Computed values

In2Se5 (I4/m), neutral In vacancy, 28-atom cell, In-rich by mBEEF (remark: doubtful: it includes the strain energy of another functional's geometry) -> formation enthalpy 3.98 eV
Ni2AuSn2 (P3m1, No. 156), neutral Ni_Au, 30-atom cell, from the pure elements by DFT (PBEsol) -> formation enthalpy 0.10 eV
In4Ga2AsSb5 (P3m1, No. 156), neutral V_In (site 3 of 4), 36-atom cell, from the pure elements by SOGGA (remark: doubtful: it includes the strain energy of another functional's geometry) -> formation enthalpy 1.85 eV
ZnGa2SSe3 (P1, No. 1), neutral Ga_i, 35-atom cell, from the pure elements by PET-OMat-S (machine-learned potential) -> formation enthalpy 1.74 eV
CsRbNa2S2 (P4mm), neutral Na vacancy, 48-atom cell, from the pure elements by r²SCAN+D4 -> formation enthalpy 3.07 eV
SrLaAuIn (F-43m, No. 216), neutral La_In, 32-atom cell, from the pure elements by DFT (r2SCAN) -> formation enthalpy 2.19 eV
PtPdAgB (R3m, No. 160), neutral V_Pt, 28-atom cell, from the pure elements by r²SCAN+D3(BJ) -> formation enthalpy 1.53 eV
anatase (titanium(IV) oxide), neutral V_O, 30-atom cell, O-rich by MACE-MPA-0 (machine-learned potential) -> formation enthalpy 4.71 eV
V3Ru (Fm-3m), neutral V vacancy (next to 4 Ru and 4 V), 32-atom cell, Ru-rich by MS0 (remark: doubtful: it includes the strain energy of another functional's geometry) -> formation enthalpy 3.15 eV
Zr5AlC2 (P-6m2, No. 187), neutral V_Al, 32-atom cell, from the pure elements by DFT (PBEsol) -> formation enthalpy 2.60 eV
Mg2ScZn9 (C2/m, No. 12), neutral Sc_Mg, 36-atom cell, from the pure elements by PET-OMat-S (machine-learned potential) -> formation enthalpy -0.93 eV
CaMg2PBi (P3m1, No. 156), neutral Mg_Ca, 45-atom cell, from the pure elements by DFT (PBEsol) -> formation enthalpy 1.81 eV